r²SCAN run on titania, thin (001)-oriented layer, about 9 Å thick, with selenium in place of the outermost oxygen finished: EA = 5.02 eV
PW91 run on yttrium monoaluminate (R-3c), substitutional nitrogen on the oxygen site (N_O), x_N = 16.7% finished: calculated largest Eg near the Fermi energy = 3.240 eV, calculated occupied-unoccupied gap = 0.000 eV
GGA-PBEsol run on damiaoite (PtIn₂), (110) facet, d_slab = 9.0 Å finished: D(E) averaged from about 0.2 eV below to about 0.2 eV above EF = 0.391 states/eV per atom
r²SCAN run on thortveitite-type magnesium diarsenate finished: shortest interatomic distance = 1.681 Å